Simulation summary

| Compound | Space group | System | Method | Remark | Result |
|---|---|---|---|---|---|
| FeB-type TiSi | Pnma | (001) surface, 9.9 Å film | RPBE | - | density of states N(E) averaged over approximately EF ± 0.2 eV 0.836 states/eV per atom |
| GeCSi₆ | R3 | - | PET-MAD-S 1.6 (machine-learned potential) | - | formation energy referenced to the R-3 phases of GeSi₃ and CSi₃ 92.23 meV/atom |
| ordered PbS₀.₈Se₀.₂ | R-3m | - | PBEsol | - | formation energy -0.56 eV/atom |
| VW₂NbO₈ | Pmmm | - | MS2 | doubtful | density of states N(E) averaged over approximately EF ± 0.4 eV 0.508 states/eV per atom |
| NaSbN₂ | I-42d | - | PET-MAD-S 1.6 (machine-learned potential) | - | B0 69 GPa |
| HfTaNbC₃ | P3m1 | Zr_Ta, substituted fraction x = 1/4 | PBEsol | - | density of states N(E) averaged over approximately EF ± 0.4 eV 0.280 states/eV per atom |
| ZnCd₂Hg₃S₃Te₃ | Cm | (010) face, 19.5 Å thick film | HSE06 | - | VBM depth below vacuum 5.68 eV |
| In4Se3S | Pm-3m | - | PBEsol | - | calculated Eg 0.00 eV |
| WMoS3Te | P3m1 | neutral W-on-Mo antisite (site 2 of 2), 48-atom cell, from the pure elements | PET-OMat-S (machine-learned potential) | doubtful: it includes the strain energy of another functional's geometry | formation enthalpy 0.21 eV |
| TlSe-type InTe | - | (100) face, 8.6 Å thick film | HSEsol | - | VBM depth below vacuum 5.51 eV |
| Sr3As4 | Fdd2 | (010) surface, 8.9 Å film | PBE+D3(BJ) | - | VBM depth below vacuum 3.28 eV |
| ZrTiN | Cmmm | neutral V_Zr, 24-atom supercell | PBEsol | - | density of states N(E) averaged over approximately EF ± 0.4 eV 0.639 states/eV per atom |